DFT results

According to r2SCAN meta-GGA, monoclinic MnCr₂S₄ (manganese thiochromite) (space group C2/m) has a density of 3.83 g/cm³, an energy above competing phases of 49 meV/atom and a cohesive energy of 4.21 eV/atom. According to HSE06+D3, tetragonal GaAgGeTe₄ (space group I-4) has a calculated least direct gap of 1.69 eV, a density of 6.17 g/cm³ and an energy above competing phases of -5 meV/atom. According to r2SCAN+U, monoclinic TiClF₂ (space group Cm) has a volume of 17.2 Å³ per atom. According to HSE06 hybrid DFT, monoclinic GaS (gallium(II) sulfide) (space group C2/m) has a calculated least direct gap of 2.78 eV. Experimentally, GaS (phase not stated) has a smallest direct gap of 3.05 eV (single crystal, 77 K). At the r2SCAN+rVV10 level, monoclinic Ga₃PSe₃ (space group Pc) shows a formation energy of -0.64 eV per atom. At the r2SCAN+U+rVV10 level, monoclinic Mn₃YO₆ (space group C2/m) shows a net magnetic moment of 0.00 μB per atom. According to r2SCAN meta-GGA, cubic BiRbCs₂F₆ (space group Fm-3m) has a density of 4.74 g/cm³, an energy above competing phases of 19 meV/atom and a cohesive energy of 3.79 eV/atom. At the r2SCAN+rVV10 level, triclinic Mn₂PN₃ (space group P1) shows a largest atomic moment of 3.67 μB and a magnetisation of 0.00 T. According to r2SCAN+rVV10, monoclinic CuReO₄ (copper(I) perrhenate) (space group C2/c) has a volume of 11.7 Å³ per atom. According to DFT (PBE), trigonal VLiTe₂ (space group P-3m1) has a density of 5.59 g/cm³, an energy above competing phases of 35 meV/atom, a cohesive energy of 3.52 eV/atom and a states at Fermi level of 1.03 per eV per atom. At the r2SCAN+rVV10 level, trigonal PbNaKCl₆ (space group P-31c) (remark: the crystal is unstable) shows an energy to give off Cl2 of -0.26 eV per molecule. At the r2SCAN+rVV10 level, rhombohedral AgBiTe₂ (silver bismuth telluride) (space group R-3m) (remark: the crystal is unstable) shows an energy to give off solid Te of 0.14 eV per Te atom. At the HSE06 hybrid DFT level, trigonal ordered Ga₀.₅Al₀.₅N (space group P3m1) shows a calculated least direct gap of 4.25 eV. According to r2SCAN meta-GGA, triclinic FeCoF₇ (space group P-1) has a formation energy of -2.16 eV per atom. According to r2SCAN+rVV10, trigonal ordered Cs₀.₅Na₂.₅As (space group P-3m1) has a net magnetic moment of 0.00 μB per atom. At the DFT (PBE) level, orthorhombic BeTiB (space group Pnma) shows a calculated band gap of 0.00 eV. At the r2SCAN+rVV10 level, rhombohedral EuCaS₂ (space group R-3m) (remark: the magnetic order is undecided) shows a net magnetic moment of 1.75 μB per atom. At the r2SCAN meta-GGA level, Li2BeF4 (space group P-3m1) shows a calculated band gap of 9.47 eV. According to r2SCAN meta-GGA, EuNiO3 (space group Pnma) has an energy to give off O2 of 2.66 eV per molecule and a mass that the first step gives off as O2 of 3.1 %. According to r2SCAN+U, triclinic Ni₂Ag₃F₇ (space group P-1) has a largest atomic moment of 1.74 μB, a magnetisation of 0.00 T and a lead of parallel spins over the best other order of -10.2 meV per magnetic atom. According to HSE06 hybrid DFT, BiRuSe (space group P21/c) has a calculated band gap of 0.95 eV. According to DFT (PBE), hexagonal Os₂La₂I (space group P6₃/mmc) has a volume of 29.3 Å³ per atom. At the r2SCAN meta-GGA level, tetragonal Hf₄H₇ (space group P-42m) (spin polarization neglected) shows a bulk modulus of 152 GPa. According to r2SCAN meta-GGA, BaF2 (space group P-62m) has a density of 5.47 g/cm³, an energy above competing phases of 24 meV/atom and a cohesive energy of 5.42 eV/atom. Experiment gives BaF2 (Fm-3m) a density of 4.88 g/cm³ (single crystal) and a cohesive energy of 367.4 kcal/mol.